DFT results

Crystal; Symmetry; Case; Theory; Result; measured
C12H8AuN5O3; C2; -; rVV10; mean electron effective mass 3.93 m_e; -
potassium neptunium sulfide KNp2S6; Immm; -; HISS; net magnetic moment 0.78 μB/atom; -
diyttrium trisulfide (Y2S3); Fddd; -1% (001) biaxial strain; r²SCAN; calculated band gap 2.11 eV; unstrained Y2S3 (monoclinic, P21/m): band gap 2.58 eV
diantimony trisulfide (Sb2S3); R-3c; 1.5 GPa; LDA; calculated smallest direct gap 0.859 eV; Sb2S3 (Pnma) at ambient pressure: smallest direct gap 1.72 eV (single crystal, optical absorption)
magnesium lead zinc telluride Mg2PbZnTe4; Pm; +1.5% [100] uniaxial strain; r²SCAN; "lattice constant a 7.728 Å; lattice constant b 4.512 Å; lattice constant c 8.717 Å; density 5.019 g/cm³; mean distance to the nearest neighbour 2.759 Å; shortest distance from Mg to its first shell of neighbours 2.787 Å"; -
Mn2Co3Au3 intermetallic; Pmmm; keeping the Mn2Pd3Au3 lattice; MACE-MPA-0 (machine-learned potential); "shear modulus (Hill average) 35.59 GPa; Young's modulus (Hill average) 92.07 GPa; Poisson's ratio (Hill average) 0.293; longitudinal speed of sound in a polycrystal 3.292 km/s; transverse speed of sound in a polycrystal 1.780 km/s; elastic Debye temperature 233.7 K"; -
InAu2Bi intermetallic; Amm2; -; r²SCAN; "density of states within about 0.4 eV of the Fermi level 0.362 states/eV per atom; energy relative to the Pmmn order 14.93 meV/atom"; -
Y6As2SbBi3; C2/m; -3% [100] uniaxial strain; AM05; density of states within about 0.4 eV of the Fermi level 0.175 states/eV per atom; -
AlAsSiS; P3m1; -; rev-vdW-DF2; mean electron effective mass 0.50 m_e; -
Pb3Si3N8; P-6; -0.8% (0001) biaxial strain; HSE06; volume 13.5 Å³/atom; -
rubidium potassium gold arsenide RbKAuAs; P21/m; -; HSE06; volume 31.8 Å³/atom; -
Ca5PdAg4 intermetallic; P4/mmm; -; r²SCAN; formation energy -0.36 eV/atom; -